Simulation summary

diffusion of the pair of substitutional P and a vacancy on Ni sites along the Σ7 (321)[-111] symmetric tilt grain boundary in CsCl-type NiAl was studied in r2SCAN meta-GGA (remark: not checked against measurements), where its segregation energy from the same defect in bulk NiAl (negative if bound) equals -1.64 eV.